DFT results

We ran DFT (r2SCAN) on rhombohedral HgZr(BO3)2 in R-3 and found that its formation energy is -2.47 eV/atom.
When CuSc3O6 in Ia-3 is calculated with DFT (r2SCAN), the formation energy is -2.97 eV/atom.
We ran DFT (r2SCAN) on tetragonal Na14Li in I4/m and found that its formation energy is 0.01 eV/atom.
We ran DFT (r2SCAN) on rhombohedral Lu15In4HfN20H in R3m and found that its formation energy is -1.56 eV/atom.
When orthorhombic Sr2ZnO3 in Immm is calculated with DFT (r2SCAN), the formation energy is -2.45 eV/atom.
When hexagonal Y3GeN2 in P63/mmc is calculated with DFT (r2SCAN), the formation energy is -1.53 eV/atom.
We ran DFT (r2SCAN) on CaSi4O9 in C2/m and found that its formation energy is -3.05 eV/atom.
When La5Ga2Si2O4Cl2 in P-4m2 is calculated with r2SCAN+rVV10, the formation energy is -2.48 eV/atom.
We ran DFT (r2SCAN) on monoclinic K2Sb4O11 in C2/m and found that its formation energy is -1.67 eV/atom.
We ran DFT (r2SCAN) on orthorhombic PbGeO4 in Pbcn and found that its formation energy is -1.41 eV/atom.
We ran DFT (r2SCAN) on CdTi2O5 in Cmcm and found that its formation energy is -2.79 eV/atom.
We ran DFT (r2SCAN) on triclinic MnZn15Ge16As24P8 in P1 and found that its formation energy is -0.24 eV/atom.
We ran DFT (r2SCAN) on monoclinic MoPt3 in C2/m and found that its formation energy is -0.32 eV/atom.
When trigonal Na2Mg7 in P-3m1 is calculated with r2SCAN+rVV10, the formation energy is 0.05 eV/atom.
We ran r2SCAN+rVV10 on monoclinic Cs3Sc8Zr4O8N8 in Cm and found that its formation energy is -2.66 eV/atom.
When Li2SrLaMgScN4 in P21 is calculated with DFT (r2SCAN), the formation energy is -1.13 eV/atom.